DFT results

gas-phase electron-impact dissociative ionization GeH3Cl + e⁻ → Cl⁺ + GeH3 + 2e⁻ / r2SCAN-D4//ωB97X-D3(BJ) (remark: not checked against measurements) / thermochemical threshold energy at 0 K 17.07 eV
Ru interstitial in a-AlN, charge +1, Fermi level at mid-gap, mean over cells' lowest sites / PBEsol on r2SCAN geometries (remark: not checked against measurements; a learned potential made the glass) / solution energy (against bulk Ru) 3.19 eV / solution energy (against a free Ru atom) -4.58 eV